Calculated properties

SbH<sub>2</sub>Cl<sub>6</sub> (C2/c, #15) by r2SCAN+rVV10 -> volume 23.7 Å³ per atom
Pb<sub>2</sub>CrF<sub>6</sub> (P-1, #2) by r2SCAN+U -> volume 14.6 Å³ per atom
Rb<sub>3</sub>Sr<sub>2</sub>UO<sub>6</sub> (C2/m, #12) by r2SCAN+U -> volume 18.8 Å³ per atom
Ba6IrP2I3 (C2/m) by r2SCAN+rVV10 -> volume 38.6 Å³ per atom
Ta<sub>5</sub>Al<sub>3</sub>C (P6<sub>3</sub>/mcm, #193) by r2SCAN -> volume 15.4 Å³ per atom
C<sub>6</sub>H<sub>4</sub>KNO<sub>3</sub> (P2<sub>1</sub>/c, #14) by r2SCAN+rVV10 -> volume 10.7 Å³ per atom
ordered Ba<sub>0.125</sub>Sr<sub>0.875</sub>TiO<sub>3</sub> (Pm-3m, #221) by r2SCAN -> volume 12.0 Å³ per atom
Sc<sub>4</sub>Mg<sub>3</sub>In<sub>2</sub> (P-3m1, #164) by r2SCAN -> volume 22.9 Å³ per atom
La1 Ni1 O6 Sr1 Ta1 (F-43m) by r2SCAN+U -> volume 12.6 Å³ per atom
Rb4PaU3Te8 (R-3m) by r2SCAN+rVV10 -> volume 38.1 Å³ per atom
C<sub>14</sub>H<sub>16</sub>CdCl<sub>4</sub>N<sub>2</sub> (P2<sub>1</sub>/c, #14) by r2SCAN+rVV10 -> volume 11.9 Å³ per atom
Sc<sub>2</sub>Fe<sub>5</sub>GaB<sub>2</sub> (P4/mbm, #127) by r2SCAN -> volume 11.9 Å³ per atom